[HSE06] near-interface Si vacancy at SiO2 on Si(001) (model 3), 4.8 Å into Si from interface 2, 4-fold Si-coordinated site (remark: one site in one model; this method missed its lab check): isotropic Si-29 hyperfine coupling of the atom with the most spin (charge state +1) = -248.1 MHz
[HSE06] vacant C site near the SiO2/4H-SiC interface, SiO2 on both polar faces, in 4H-SiC, 3.8 Å from Si-face SiO2/4H-SiC(0001) interface 1, site coordinated by 4 Si (remark: one site in one model; this method missed its lab check): isotropic Si-29 hyperfine coupling of the atom with the most spin (charge state +1) = -311.8 MHz